DFT-r2SCAN predicts that CaAs2O6 in P-31m has a mass per unit volume of 4.59 g/cc, a ΔE vs. competing phases of -78 meV per atom and a cohesive energy of 4.70 eV atom⁻¹.
phonons alone in r2SCAN, at 300 K gives L12 ZrAl3 in Pm-3m a r2SCAN electron mean free path at 300 K of 10.3 nm.